Nb4MnB5 (niobium manganese boride) in #63 / r2SCAN meta-GGA (remark: the magnetic order is undecided) / largest local moment 2.47 μ_B / saturation magnetisation μ_0M_s 0.25 T / absolute value of the spin polarization at EF 2 % / energetic preference for ferromagnetism over the lowest-lying alternative ordering 0.0 meV per magnetic atom
BaPt2Ge2 (barium platinum germanide) in #139 / r2SCAN meta-GGA / net magnetic moment μ 0.00 μ_B/atom
Cs2K3AgAs2 (cesium potassium silver arsenide) in #20 / r²SCAN+rVV10 / formation energy -0.47 eV per atom
glaserite-type Cs3NaMo2O8 / r2SCAN meta-GGA / net magnetic moment μ 0.00 μ_B/atom
LiCaBO3 in P-6 / HSE06 hybrid DFT / calculated lowest direct bandgap 6.11 eV
Ac4Mn in P-3m1 / r2SCAN meta-GGA / mass density 7.70 g/cc / crystal binding energy relative to isolated atoms 3.33 eV per atom / electronic density of states at the Fermi level N(EF) 0.863 per eV per atom
BaSrMnGaO5 in #8 / r²SCAN+U+rVV10 / largest local moment 3.30 μ_B / saturation magnetisation μ_0M_s 0.00 T / energetic preference for ferromagnetism over the lowest-lying alternative ordering -14 meV per magnetic atom
CsTlF4 in I41/a / HSE06 hybrid DFT / calculated lowest direct bandgap 4.84 eV
Hf8B3Te6 in #166 / r²SCAN+rVV10 / mass density 10.43 g/cc / crystal binding energy relative to isolated atoms 5.99 eV per atom / electronic density of states at the Fermi level N(EF) 0.427 per eV per atom
ordered Hf0.5Ti0.5F3 in #225 / r2SCAN meta-GGA / mass density 4.09 g/cc / signed distance to the hull of all other phases (positive above) 55 meV/atom / crystal binding energy relative to isolated atoms 5.76 eV per atom
IrSbTe in #198 / r2SCAN meta-GGA / mass density 10.94 g/cc / signed distance to the hull of all other phases (positive above) -89 meV/atom / crystal binding energy relative to isolated atoms 4.46 eV per atom [observed: density 11.2 g/cm³ (pyrite type, 298 K, ordered, X-ray density)]
CsPaF6 (cesium protactinium fluoride) in #67 / HSE06 hybrid DFT / calculated bandgap 6.27 eV